Hf2Zr3S10, sheet, -1.2% biaxial strain in its plane by PBE -> average nearest-neighbour interatomic distance 2.553 Å, distance between the outermost atomic planes 2.958 Å, shortest Zr nearest-neighbour distance 2.562 Å, maximum distance from Zr to its first-shell neighbors 2.567 Å